Simulation summary

When Ru$_{7}$Co (Fm$\bar{3}$m) (constrained to the CoNi$_{7}$ lattice) is calculated with TASK, the theoretical energy gap is 0.00 eV.

We ran SevenNet-l3i5+D3(BJ) (machine-learned potential) on ordered Ga$_{0.625}$Al$_{0.375}$Se$_{0.625}$S$_{0.375}$ (P3m1) and found that its K$_{0}$ is 31 GPa.